Q: What does ωB97M-V/SMD//B3LYP-D4 with no outer waters give for [Ru(C3H4N2)2(OH)(H2O)3]²⁺ dissolved in water (octahedral, doublet, ligand bound by 2 ring N, protonated at ring N ×2; ligand, in any protonation state: imidazole)?
A: The lowest Wiberg bond order from Ru to the ligand's ring N is 0.48, the highest Wiberg bond order from Ru to the ligand's ring N is 0.50, the Wiberg index for the ruthenium–hydroxide bond is 0.77, the smallest WBI between Ru and a coordinated water molecule is 0.25 and the greatest Ru–O_w Wiberg index among the water ligands is 0.27.